r2SCAN meta-GGA predicts that Er_Si in disilicon dinitride oxide (Cmc21) (remark: this charge state isn't settled) has a d_NN(Er–O) at q = +3 of 2.06 Å, a displacement of Er from the lattice site in charge state +3 of 2.47 Å, a d_NN(Er–O) at q = 0 of 2.02 Å, a displacement of Er from the lattice site in charge state 0 of 0.77 Å, a d_NN(Er–O) at q = -1 of 2.03 Å and a displacement of Er from the lattice site in charge state -1 of 0.35 Å.
r2SCAN+rVV10 predicts that the etch reaction CoCl2(s) + NMe3(g) → CoCl2(NMe3)(g) of bulk solid phase of CoCl2 (R-3m) has a ΔE_rxn per atom removed (overall reaction) of 0.87 eV.
r2SCAN meta-GGA gives an O atom (bonded to 3 In; 2.97 Å from the defect) at an O vacancy (charge 0; the missing O was bonded to 2 In and 2 Zn; nearest metals Zn at 1.7 Å, Zn at 1.8 Å, In at 2.4 Å, In at 2.7 Å and Zn at 2.7 Å) in amorphous In-Ga-Zn oxide (In:Ga:Zn = 5:1:3) (remark: not checked against measurements; a learned potential made the glass; with the core hole its sign may differ) a ΔE_B(O 1s, initial state) with respect to the pristine-film O average of -0.18 eV and an initial-state O 1s core-level shift (CLS) from the same atom's binding energy in the pristine structure of 0.24 eV.
harmonic transition-state theory on optB88-vdW//rev-vdW-DF2 gives SiClI2(ads) → SiClI(ads) + I(ads) on C54-TiSi2(131) (Si/Ti termination, a < b < c) (remark: the same calculation in rev-vdW-DF2 missed its lab check on barriers) a base-10 logarithm of the forward reaction rate constant in s⁻¹ at 200 °C of 12.3, a base-10 logarithm of the forward reaction rate constant in s⁻¹ at 300 °C of 12.3, a base-10 logarithm of the forward reaction rate constant in s⁻¹ at 400 °C of 12.3 and a lg(k_rev/s⁻¹) at 300 °C, site-normalised, unit coverages of 3.0.